Cl-covered Al(100) at a coverage of 12.6 Cl atoms/nm², starting from the clean surface, reaction 1/2 Cl2(g) → Cl(surface), 1.27 nm² cell | r2SCAN+rVV10 (remark: this method missed its lab check; a rebuilt layer, which a real surface needn't reach) | mean reaction energy (from zero up to this coverage): -2.40 eV | mean reaction energy (from 9.4 per nm² up to this coverage): -2.41 eV
surface reaction Si$_{2}$H$_{6}$(ads) → 2 SiH$_{3}$(ads) on Mo(110) with N(CH$_{3}$)$_{2}$ preadsorbed at a coverage of 4.5 nm⁻², 1.12 nm² cell | harmonic transition-state theory on r2SCAN+rVV10//rev-vdW-DF2 (remark: the same calculation in rev-vdW-DF2 missed its lab check on clean surfaces' barriers; it may split as it lands; only an estimate, as no saddle converged) | log10 of the forward rate constant in s⁻¹ (200 °C): 2.5 | log10 of the forward rate constant in s⁻¹ (300 °C): 3.7 | log10 of the forward rate constant in s⁻¹ (400 °C): 4.6
amorphous InGaZnO4 with 6.9 OH per nm², reaction O-H* + MoO2Cl2 → O-MoOCl2(OH)*, 1.16 nm² cell | HSE06-D3(BJ)//r2SCAN+rVV10 (remark: r2SCAN+rVV10 missed its lab check on barriers; a lower path may exist; one patch of a glass that a learned potential made; the slab has a lower form) | transition-state energy (relative to the separated reactants): -1.23 eV
gas-phase ion-pair formation e⁻ + iPrOH → CH3CH(CH2)OH⁺ (rearranged) + H⁻ + e⁻, parent molecule: isopropanol | PBE0-D3(BJ)//ωB97X-D3(BJ) (remark: not checked against measurements) | thermochemical threshold energy at 0 K: 9.34 eV
ruthenium (#194), in biaxial tension in (10-10), equal strains in the plane, free along its normal | r²SCAN (remark: past the first instability in r2SCAN) | distance between the Ru-Ru neighbours that the load stretches most (at 15% biaxial strain): 3.110 Å | distance between the Ru-Ru neighbours that the load stretches most (at 16% biaxial strain): 3.137 Å
gas-phase reaction NbF5(SMe2) → NbF5 + Me2S | a collision-limit estimate on ωB97M(2)//PBE0-D3(BJ) (remark: not checked against measurements) | log10 of an upper bound on the high-pressure rate constant in s⁻¹ (200 °C): 8.0 | log10 of an upper bound on the high-pressure rate constant in s⁻¹ (300 °C): 9.7 | log10 of an upper bound on the high-pressure rate constant in s⁻¹ (400 °C): 10.9
gaseous InMe2(CH2SiMe3), name: dimethyl(trimethylsilylmethyl)indium | binary-encounter-Bethe (BEB) theory on Hartree-Fock orbitals with an ωB97M-V threshold (remark: not checked against measurements) | total electron-impact ionization cross section at 10 eV: 0.319 Å² | total electron-impact ionization cross section at 12 eV: 1.09 Å² | total electron-impact ionization cross section at 15 eV: 3.21 Å² | total electron-impact ionization cross section at 20 eV: 9.01 Å² | total electron-impact ionization cross section at 30 eV: 16.9 Å² | total electron-impact ionization cross section at 50 eV: 23.4 Å²
bare Cu(111), Cl atom (in Cl3Si; bonded to Si; one of 2 alike) of reacted SiCl4 (split into Cl3Si (on Cu) and Cl (on Cu)), coverage 1.14 per nm² | r2SCAN ΔSCF on r2SCAN+rVV10 geometries (remark: its lab check passed, but had no case like this; other products may be lower) | core-level Cl 2p3/2 binding energy (from the Fermi level, calibrated to one measured line): 199.01 eV
yttrium substituted on the hafnium site at the 180° domain wall on (010) in ferroelectric Pca2_1 HfO$_{2}$, with the tetragonal pattern reversed and the polar layers in register, which is locally Pbca, charge -1, defect at (0, 0, 0) of the non-polar parent's cell, one defect per 53 Å² of wall | PBEsol on r2SCAN+rVV10 geometries (remark: not checked against measurements; uncorrected for its images' field, which can attract the wall) | binding energy to the wall (positive if they attract): 0.039 eV | size of its energy difference between the two domains: 0.000 eV
gas-phase reaction Zr(OMe)4(OMe2) → Zr(OMe)4 + Me2O | a collision-limit estimate on PBE0-D3(BJ) (remark: not checked against measurements; at the collision or kT/h limit) | log10 of an upper bound on the high-pressure rate constant in s⁻¹ (200 °C): 13.0 | log10 of an upper bound on the high-pressure rate constant in s⁻¹ (300 °C): 13.1
AlTi$_{2}$N (#194), Mo diffusion by exchange with a vacancy, on Al's site, paired with a vacancy of Al | r²SCAN (remark: this method missed its lab check; diffusion in real samples may be far faster) | activation energy of diffusion with equilibrium vacancies (against bulk Al): 4.30 eV
amorphous In-Ga-Zn oxide (In:Ga:Zn = 5:1:6), Ga atom (bonded to 4 O at 1.83 to 1.88 Å), defect-free, quenched sample 2 | r²SCAN (remark: such values missed their lab check; a learned potential made the glass) | quadrupole coupling C_Q of ⁷¹Ga: 19.3 MHz | field-gradient asymmetry η: 0.59
C at an interstitial site near the interface between (1$\bar{1}$00)-oriented 4H-SiC and its SiO$_{2}$ overlayer, 0.2 Å into the 4H-SiC from interface 1, bonded to 1 C + 1 O at charge +2, bonded to 1 C + 1 O + 1 Si at charge -4 | HSE06 (remark: one site in one model; shallow levels aren't counted; includes a wider rearrangement of the stack; probably a metastable form; its depth differs with its charge) | stable charge with the Fermi level at the VBM of 4H-SiC: 2 e | stable charge with the Fermi level at the CBM of 4H-SiC: -3 e
bixbyite indium oxide (#206), F at the O position neighboring a F interstitial (F$_\text{O}$–F$_\text{i}$), in its lowest form at each charge | DD-r2SCAN (remark: not checked against measurements) | transition level above valence band (+1/0): 0.87 eV | pressure coefficient of the transition level's height above the valence band (+1/0): -11 meV/GPa | pressure coefficient of the transition level's depth below the conduction band (+1/0): 46 meV/GPa
gaseous WClBr4, name: tetrabromochlorotungsten | ωB97M-V//ωB97X-D3(BJ) (remark: not checked against measurements) | vertical electron affinity: 3.45 eV
gas-phase reaction SiH3(NEt2) + HF → SiH3F + HNEt2 | ωB97M(2)//PBE0-D3(BJ) (remark: not checked against measurements; the barrier from the reactants' complex may be much higher) | activation enthalpy at 298 K (one step, from separated reactants): 6.6 kJ/mol
gas-phase reaction Mg(acac)2(OH2) → Mg(acac)2 + H2O, acac: acetylacetonato | a collision-limit estimate on ωB97M(2)//PBE0-D3(BJ) (remark: not checked against measurements) | log10 of an upper bound on the high-pressure rate constant in s⁻¹ (200 °C): 11.7 | log10 of an upper bound on the high-pressure rate constant in s⁻¹ (300 °C): 12.4 | log10 of an upper bound on the high-pressure rate constant in s⁻¹ (400 °C): 12.9
elementary step CH$_{2}$CHCHCH* → CHCHCHCH* + H* at the N/Ti-terminated (100) surface of TiN | r2SCAN+rVV10//rev-vdW-DF2 (remark: the same calculation in rev-vdW-DF2 missed its lab check) | activation barrier from the adsorbed reactant: 1.42 eV
clean Si0.25Ge0.75(001)-2×1, band of the antisymmetric Si-H stretch of SiH2 bonded to two Si (one mode per cell) at the reacting site after the step Si2H6(g) → Si2H5* + H* (at the two atoms of one dimer (bare Si and bare Si)), 2.5 nm² cell | GGA-PBEsol (remark: the product may have lower forms) | mean length of the stretching bonds: 1.503 Å
isolated neutral Br–Rb diatomic system, lowest electronic state found, the interaction energy over the bare nuclei's repulsion | scalar-relativistic r2SCAN (remark: not checked against measurements) | screening function (0.3 Å apart): 0.133 | screening function (0.35 Å apart): 0.105 | screening function (0.4 Å apart): 0.0834 | screening function (0.45 Å apart): 0.0672 | screening function (0.5 Å apart): 0.0555 | screening function (0.6 Å apart): 0.0366
amorphous Al$_{2}$O$_{3}$ with 7.2 OH groups/nm², Si atom (bonded to 3 Cl and Si, and to O of the surface) of intact adsorbed Si2Cl6, coverage 0.90 per nm² | r2SCAN+rVV10 (remark: one small patch, and a learned potential made the glass; the surface is metastable, as it has a lower form; a bond of the surface opens) | shortest bond length Si-Cl: 2.06 Å | longest bond length Si-Cl: 2.23 Å | bond length Si-Si: 2.37 Å | bond length Si-O (to the surface): 1.74 Å | height above the adsorbate-free surface's top heavy atom: 0.9 Å
S substituting for Si at the coincidence interface of Si-terminated CoSi2(111) with Si-terminated 3C-SiC(111), one solute atom per 1.10 nm², matched at 9:13 surface cells, rotated by 13.9°, SiC strained by 1.5% and 1.5% | GGA-PBEsol (remark: not checked against measurements; an idealized interface, with no sites tried inside the SiC) | segregation energy from a substitutional site in bulk CoSi2 (negative if bound) (most stable site): -1.16 eV
initially unpassivated, dimerized germanium (100) in the buckled p(2×2) structure, after adsorbing 7.8 hydrogen atoms per nm², reaction 1/2 H2(g) → H(surface), 1.28 nm² cell | (RPA+rSE)@PBEsol//r2SCAN+rVV10 (remark: r2SCAN+rVV10 missed its lab check on metals; a rebuilt layer, which a real surface needn't reach) | mean reaction energy (from zero up to this coverage): -0.48 eV
interstitial H in amorphous In-Ga-Zn oxide (In:Ga:Zn = 2:1:1), charge +1, as a hydroxyl whose O is bonded to Ga at 1.89 Å, Zn at 2.04 Å, with the next O 1.66 Å from H | r²SCAN (remark: a learned potential made the glass; this method's wavenumbers just missed their lab check) | harmonic O-H stretch wavenumber: 2958 cm-1 | O-H bond length: 1.005 Å | Bader charge of H: 0.63 e